First-principles data

Within BEEF-vdW, Al3 Cu7 Ru2 (P3m1, No. 156) is found to have a K$_0$ of 140 GPa.
Cu3 Ge2 La1 (P6$_3$/mmc, No. 194) was studied in DFT (PBEsol), where its K$_0$ equals 108 GPa.
Within PET-OMat-S (machine-learned potential), Co4Ni3Pt3 (Cmmm) is found to have a K$_0$ of 179 GPa.
Within HSE06 hybrid DFT, Se1 Te1 Zr2 (Pmc2$_1$, No. 26) is found to have a K$_0$ of 98 GPa.
Within r2SCAN meta-GGA, Co1 Cr1 Nb2 (P4/mmm, No. 123) (remark: doubtful: a missing or small moment may come from starting with too little spin, or none) is found to have a K$_0$ of 218 GPa.
Within HSE06 hybrid DFT, Al2 In2 N5 Sc1 (Cm, No. 8) is found to have a K$_0$ of 168 GPa.
Within PET-MAD-S 1.6 (machine-learned potential), Ba1 Bi1 Cl1 Sr1 (Cm, No. 8) is found to have a K$_0$ of 21 GPa.
Within DFT (PBEsol), Sc3Co2Zn (P4/mmm) is found to have a K$_0$ of 110 GPa.